Formula; Space group; Functional; Result
TiZrSc; No. 164; DFT (r2SCAN); "average QTAIM charge of Sc 0.66 e; average QTAIM charge of Zr -0.42 e; average QTAIM charge of Ti 0.09 e"
IrVSe4; Cm; r²SCAN+rVV10; "average QTAIM charge of Ir 0.13 e; average QTAIM charge of V 1.42 e; average QTAIM charge of Se -0.39 e"
ScCo₂La₃O₉; No. 164; r²SCAN+U; "average QTAIM charge of La 2.15 e; average QTAIM charge of Co 1.53 e; average QTAIM charge of Sc 2.03 e; average QTAIM charge of O -1.28 e"
Rh₃Sr; No. 166; DFT (r2SCAN); "average QTAIM charge of Sr 1.32 e; average QTAIM charge of Rh -0.44 e"
Na₂U₃O₂₀P₄; No. 2; DFT (r2SCAN); "average QTAIM charge of Na 0.91 e; average QTAIM charge of U 3.13 e; average QTAIM charge of P 3.89 e; average QTAIM charge of O -1.34 e"
C2H3KN4O4; P21/c; r²SCAN+rVV10; "average QTAIM charge of K 0.89 e; average QTAIM charge of C 1.12 e; average QTAIM charge of O -0.56 e; average QTAIM charge of N -0.55 e; average QTAIM charge of H 0.44 e"
NiBiLiF₆; No. 102; r²SCAN+U; "average QTAIM charge of Li 0.93 e; average QTAIM charge of Bi 2.26 e; average QTAIM charge of Ni 1.50 e; average QTAIM charge of F -0.78 e"
Ta₂PbLi₂O₇; No. 139; DFT (r2SCAN); "average QTAIM charge of Li 0.91 e; average QTAIM charge of Pb 1.47 e; average QTAIM charge of Ta 3.03 e; average QTAIM charge of O -1.33 e"
CaCdSnCl6; P-31c; r²SCAN+rVV10; "average QTAIM charge of Ca 1.60 e; average QTAIM charge of Cd 1.23 e; average QTAIM charge of Sn 1.40 e; average QTAIM charge of Cl -0.70 e"
Sc6SiTe5; C2/m; DFT (r2SCAN); "average QTAIM charge of Sc 1.54 e; average QTAIM charge of Si -2.30 e; average QTAIM charge of Te -1.39 e"
Y₅Sb₄Se; No. 71; r²SCAN+rVV10; "average QTAIM charge of Y 1.74 e; average QTAIM charge of Sb -1.79 e; average QTAIM charge of Se -1.52 e"
Co₂Fr₃Cl₈; No. 166; r²SCAN+U+rVV10; "average QTAIM charge of Fr 0.90 e; average QTAIM charge of Co 1.31 e; average QTAIM charge of Cl -0.66 e"
BiBa₅At₅; No. 12; r²SCAN+rVV10; "average QTAIM charge of Ba 1.25 e; average QTAIM charge of Bi -1.96 e; average QTAIM charge of At -0.86 e"
Nd₂WO₆ (neodymium oxytungstate); No. 19; DFT (r2SCAN); "average QTAIM charge of Nd 2.27 e; average QTAIM charge of W 3.13 e; average QTAIM charge of O -1.28 e"
PtRhP; No. 216; DFT (r2SCAN); "average QTAIM charge of Rh 0.07 e; average QTAIM charge of Pt -0.28 e; average QTAIM charge of P 0.21 e"
Na2Sr5Cl12; C2/m; r²SCAN+rVV10; "average QTAIM charge of Na 0.87 e; average QTAIM charge of Sr 1.65 e; average QTAIM charge of Cl -0.83 e"
IrBi₂O₆; No. 7; DFT (r2SCAN); "average QTAIM charge of Bi 2.03 e; average QTAIM charge of Ir 2.27 e; average QTAIM charge of O -1.05 e"
K₂U₂O₇ (potassium diuranate); No. 74; DFT (r2SCAN); "average QTAIM charge of K 0.88 e; average QTAIM charge of U 3.02 e; average QTAIM charge of O -1.11 e"
Cu₆Pd₅Mn; No. 71; DFT (r2SCAN); "average QTAIM charge of Mn 0.86 e; average QTAIM charge of Pd -0.35 e; average QTAIM charge of Cu 0.15 e"
FeBiSe; No. 14; DFT (r2SCAN); "average QTAIM charge of Bi 0.23 e; average QTAIM charge of Fe 0.54 e; average QTAIM charge of Se -0.77 e"
Pt₂IrFe₃; No. 123; DFT (r2SCAN); "average QTAIM charge of Fe 0.80 e; average QTAIM charge of Ir -0.80 e; average QTAIM charge of Pt -0.80 e"
ScLa₂S₃; No. 164; DFT (r2SCAN); "average QTAIM charge of La 1.52 e; average QTAIM charge of Sc 1.68 e; average QTAIM charge of S -1.57 e"
GaZnEu₂; No. 225; DFT (r2SCAN); "average QTAIM charge of Eu 1.13 e; average QTAIM charge of Zn -0.92 e; average QTAIM charge of Ga -1.34 e"
Np₂AgRb₃O₉; No. 164; DFT (r2SCAN); "average QTAIM charge of Rb 0.87 e; average QTAIM charge of Ag 0.81 e; average QTAIM charge of Np 2.87 e; average QTAIM charge of O -1.02 e"